{"compound": "a free-standing (0001) film of 3 cation layers cut from wurtzite (P63mc) GaN", "system": "2×2 cell, with 3 × (F⁻ added on the positive face and H⁺ added on the negative face) per 35 Å² cell", "method": "r2SCAN+rVV10", "remark": "not checked against measurements", "surface formation energy (mean of both faces, relative to the crystal and free HF at 0 K) [J/m2]": 0.24, "ΔE vs. bulk WZ (P63mc) + free HF at 0 K [meV per cation]": 88.4}
{"compound": "freestanding (001)-oriented film of θ-phase Al2O3 (C2/m, 6 cation layers thick)", "system": "orientation referred to a 11.8 Å × 2.9 Å × 5.6 Å cell, 2×1 periodic cell, after adsorption of 2 HF per 34 Å² on each face", "method": "r2SCAN+rVV10", "remark": "not checked against measurements", "surface formation energy (mean of both faces, relative to the crystal and free HF at 0 K) [J/m2]": -0.67, "energy above the bulk α polymorph (corundum, R-3c) plus free HF at 0 K [meV per cation]": -42.9, "energy of the crystal that it was cut from relative to the bulk α (corundum, R-3c) phase [meV per cation]": 76.9, "binding energy per adsorbed HF relative to the pristine film (negative for favorable binding) [eV]": -3.628}